First-principles data

formula, symmetry, case, functional, remark, result
Ge3Sn3Si2, No. 8, -, PET-MAD-S 1.6 (machine-learned potential), -, formation energy 0.06 eV/atom
CuPt2SrSi2, No. 164, "(10-10) facet, 3.6 Å slab", HSE06 hybrid DFT, doubtful: it includes the strain energy of another functional's geometry, surface energy 1.62 J/m2
ZnCd2Te3, No. 9, "(010) facet, 20.2 Å slab", HSE06 hybrid DFT, -, calculated band gap 1.97 eV
BiIrSc2O8, No. 65, "neutral F interstitial (F_i), 24-site supercell, all Δμ = 0 relative to the elemental phases", SevenNet-0 (machine-learned potential), not the ground state, formation energy -0.52 eV
In2CaTe2S2, No. 5, -, HSE06 hybrid DFT, -, volume 31.6 Å³/atom
ZnHgBe2S4, No. 8, "(010) facet, 7.3 Å slab", HSE06 hybrid DFT, -, ionization potential 6.71 eV
Cs2PtH4, P42/mnm, "(100) surface, 9.1 Å film", HSE12s, -, electron affinity 1.05 eV
Ga3Al2P4Sb, R3m, "(11-20) surface, 5.9 Å film", HISS, -, calculated band gap 0.92 eV
RuV2Ta, No. 216, "neutral vanadium vacancy (Vac_V) (next to 4 Ta and 4 V), 32-site supercell, all Δμ = 0 relative to the elemental phases", r2SCAN+SOC, -, formation energy 1.85 eV
Mo6Ta2Ti, No. 162, "(10-10) facet, 13.3 Å slab", HSE06 hybrid DFT, -, work function 4.62 eV
AlAgCo, No. 107, -, r2SCAN+rVV10, -, density of states within about 0.2 eV of the Fermi level 0.448 states/eV per atom; mean Fermi velocity 4.663 10⁵ m/s
6H-silicon carbide, No. 186, "Cr substituting for Si (Cr_Si) (site 3 of 3), substitution level 1/24", mBEEF, doubtful: it includes the strain energy of another functional's geometry, substitution energy 2.60 eV
L12 Pt3V, -, "(311) facet, 5.8 Å slab", HSE06 hybrid DFT, -, magnetic moment 0.47 μB/atom
Mo3V8Hf, No. 156, "neutral Mo vacancy (Vac_Mo) (next to 4 Mo and 12 V), 36-site supercell, all Δμ = 0 relative to the elemental phases", DFT (PBEsol), -, formation energy 5.33 eV
SrHOCl, P63mc, -, HSE06 hybrid DFT, -, calculated smallest direct gap 6.549 eV
ZnCu2RuY4, No. 166, "(11-20) facet, 7.3 Å slab", DFT (PBEsol), -, work function 3.39 eV
CrKCs2Br6, No. 225, "neutral F interstitial (F_i), 30 atoms/cell", r2SCAN meta-GGA, doubtful, calculated widest gap near the Fermi level 0.944 eV
TlGeI3, No. 62, "Mg substituting for Tl (Mg_Tl), substitution level 1/8", DFT (PBEsol), -, calculated widest gap near the Fermi level 1.738 eV; calculated gap between filled and empty levels 0.000 eV
SnMn4Ti, No. 216, "neutral Ti-on-Mn antisite defect (Ti_Mn), 24 atoms/cell", v2-sregTM, "doubtful: the cells may be in different spin or electronic states, so their differences needn't come from the stated change", density of states within about 0.4 eV of the Fermi level 0.986 states/eV per atom; spin polarisation near the Fermi level 22.74 %; net spin moment of the cell 9.103 μB; largest spin moment on one atom 1.350 μB
InGa5P3Sb3, P1, "neutral In-on-Sb antisite (site 3 of 3), 24-atom cell, from the pure elements", r2SCAN meta-GGA, doubtful, formation energy 0.99 eV
NbZrHf2N4, No. 25, "neutral Nb-on-Hf antisite defect (Nb_Hf) (site 2 of 2), 32-site supercell, all Δμ = 0 relative to the elemental phases", DFT (PBEsol), -, formation energy 1.35 eV
PtSn2NbTe2Se6, No. 2, -, DFT-LDA, -, density of states within about 0.4 eV of the Fermi level 0.441 states/eV per atom
Hg3Se2Te, No. 25, "In substituting for Hg (In_Hg) (site 4 of 4), substitution level 1/12", r2SCAN meta-GGA, -, calculated gap between filled and empty levels 0.000 eV
Ta2CN, No. 187, "neutral B interstitial (B_i), 32 atoms/cell", HSE06 hybrid DFT, -, density of states within about 0.4 eV of the Fermi level 0.318 states/eV per atom